DFT results

Q: What does r2SCAN+rVV10 give for C14H16N2O4 [#7]?
A: The energy spacing of the two uppermost valence bands is 0.00 eV.

Task: estimate the DFT (r2SCAN) result for K2Ca2IrO6 [#12].
Answer: magnetic transition temperature from mean-field theory (MFT) 45 K, θCW -73 K, energy width of the spin-wave spectrum 10 meV and maximum spin-wave velocity 7.0 km/s

Q: What does DFT (r2SCAN) give for ScNi2Si2 [#139]?
A: The mean atoms-in-molecules (AIM) charge on Sc is 1.63 e, the mean atoms-in-molecules (AIM) charge on Ni is -0.63 e and the mean atoms-in-molecules (AIM) charge on Si is -0.18 e.

Q: What does DFT (r2SCAN) give for HfBi [#198]?
A: The average volume per atom is 23.9 Å3/atom.

Q: What does GW (G0W0@r2SCAN) give for Ca3Al2As4 [#15]?
A: The theoretical minimum vertical gap between the valence and conduction bands is 2.21 eV, the QP weight at the VBM is 0.77, the quasiparticle weight at the conduction band minimum is 0.78, the theoretical band-gap energy (incl. SOC) is 2.18 eV and the theoretical lowest direct bandgap including spin-orbit interaction is 2.18 eV.

Task: estimate the DFT (r2SCAN) result for Sc6MgRh5 [#71].
Answer: abs. cross section per particle volume (small sphere in water, 400–700 nm) 21 μm²/μm³ and abs. cross section per particle volume (small sphere in water, 700–1350 nm) 6.2 μm²/μm³

Task: estimate the r2SCAN+rVV10 result for Sr2YbAsCl3 [#123].
Answer: mean Sr Bader volume 18.8 Å3, mean Yb Bader volume 18.7 Å3, mean As Bader volume 41.9 Å3 and mean Cl Bader volume 35.6 Å3

Task: estimate the r2SCAN+rVV10 result for Nd3CuGeSe7 [#173].
Answer: nearest-neighbour Ge–Se distance 2.32 Å, nearest-neighbour Cu–Se distance 2.37 Å and nearest-neighbour Nd–Se distance 2.93 Å

Task: estimate the DFT (r2SCAN) result for Mo3PtCuN [#198].
Answer: ΔEf -0.34 eV atom⁻¹

Q: What does DFT (r2SCAN) give for Y8PtGa2 [C2/m]?
A: The EFG Vzz (Ga) is 3.90 ×10²¹ V/m², the (Vxx − Vyy)/Vzz at the Ga site is 0.20, the Ga quadrupolar coupling magnitude is 16.1 MHz and the highest nuclear quadrupole resonance frequency of gallium is 8.12 MHz.

Q: What does r2SCAN+rVV10 give for the 119Sn Mössbauer spectrum of Sn3SeS2 [C2/c]?
A: The average Mössbauer isomer shift (IS) referenced to CaSnO3 or SnO2 is 3.75 mm/s.

Task: estimate the r2SCAN+SOC result for PbLa3VO8 [#63].
Answer: valence-band spin splitting Δv 0.00 meV, VB spin-splitting coefficient α 0.00 eV Å, conduction-band spin splitting 0.00 meV and SOC-induced spin-splitting parameter α (conduction band) 0.00 eV Å